r2SCAN predicts that an oxygen interstitial in Mo2C in Pbcn, #60 (1 bar O2 atmosphere, in the absence of compound formation) (remark: not checked against measurements; the lowest interstitial has a host atom off its site, which may take a high barrier to reach; in the undisturbed crystal it would dissolve less, bind to vacancies more strongly and perhaps move faster; beyond the dilute limit, so only a formal value) has a base-10 logarithm of the solid solubility of oxygen at 100 °C in atoms per matrix atom of 0.7 and a base-10 logarithm of the solid solubility of oxygen at 400 °C in atoms per matrix atom of -1.8. PBEsol on rescaled r2SCAN geometries gives interstitial O in TaB2 in P6/mmm (under 1 bar each of H2O and H2, if no compound forms) (remark: not checked against measurements; the real crystal is probably full of vacancies, unlike this ideal one) a base-10 logarithm of the solid solubility of oxygen at 100 °C in atoms per matrix atom of -58.4, a base-10 logarithm of the solid solubility of oxygen at 400 °C in atoms per matrix atom of -33.4 and a base-10 logarithm of the solid solubility of oxygen at 800 °C in atoms per matrix atom of -21.6. PBEsol on rescaled r2SCAN geometries predicts that interstitial O in TiC in Fm-3m (O takes a site of C and pushes that atom out, under 1 bar each of H2O and H2, if no compound forms) (remark: not checked against measurements) has a base-10 logarithm of the solid solubility of oxygen at 100 °C in atoms per matrix atom of -17.2, a base-10 logarithm of the solid solubility of oxygen at 400 °C in atoms per matrix atom of -10.1 and a base-10 logarithm of the solid solubility of oxygen at 800 °C in atoms per matrix atom of -6.7. r2SCAN gives interstitial O in WN in Pm-3m (O takes a site of N and pushes that atom out, under 1 bar of O2, if no compound forms) (remark: not checked against measurements; the lowest interstitial has a host atom off its site, which may take a high barrier to reach; in the undisturbed crystal it would dissolve less, bind to vacancies much more strongly and perhaps move faster; beyond the dilute limit, so only a formal value) a base-10 logarithm of the solid solubility of oxygen at 100 °C in atoms per matrix atom of 24.3, a base-10 logarithm of the solid solubility of oxygen at 400 °C in atoms per matrix atom of 11.5 and a base-10 logarithm of the solid solubility of oxygen at 800 °C in atoms per matrix atom of 5.7. PBEsol on rescaled r2SCAN geometries predicts that an oxygen interstitial in Nb4N3 in I4/mmm, #139 (O pushes one N aside and takes its lattice position, H2O/H2 atmosphere at 1 bar of each gas, barring compound formation) (remark: not checked against measurements; the lowest interstitial has a host atom off its site, which may take a high barrier to reach; in the undisturbed crystal it would dissolve less, bind to vacancies more strongly and perhaps move faster; beyond the dilute limit, so only a formal value) has a base-10 logarithm of the solid solubility of oxygen at 100 °C in atoms per matrix atom of 1.1, a base-10 logarithm of the solid solubility of oxygen at 400 °C in atoms per matrix atom of -0.2 and a base-10 logarithm of the solid solubility of oxygen at 800 °C in atoms per matrix atom of -0.6.